We ran r²SCAN on r²SCAN+rVV10 geometries on an S atom (in CHOS; bonded to C, and to 3 Ru of the surface) of reacted COS (turned into CHOS (with H from the slab, on Ru)) on Ru(0001), with a full layer of H in fcc hollows (coverage 0.99 per nm²) (remark: other products may be lower) and found that its ground-state Bader charge of S is -0.27 e, its final-state Bader charge of S, including the core-hole charge is -0.27 e and its Bader electrons gained by the adsorbate upon core-hole creation (overestimates the charge transfer) is 0.84.